SrZn3Al [I4mm] | PBEsol (remark: without LO-TO splitting) | ω_max(Γ) 270 1/cm
rhombohedral CuRhMo3Ti3 [#146] | r2SCAN | D_calc 8.249 g/cm3 | average distance from each atom to its closest neighbor 2.523 angstrom | lattice parameter a 6.960 angstrom | c 8.607 angstrom | mean distance between the rhodium site and the 12 closest atoms 2.759 angstrom
scheelite-type WBaO4 [#88], +1.2% shear, axes [110] and [001] | r²SCAN+rVV10 | E_strained − E_unstrained 0.221 meV per atom | shear stress 0.357 GPa
tetragonal AuAgCs3Cl2Br3 [#107] | optB88-vdW (remark: doubtful: the cell and its end members may not have kept one structure) | mixing energy relative to Cs3Ag2Cl2Br3 and Cs3Au2Cl2Br3 in the I4/mmm structure 1.081 meV per atom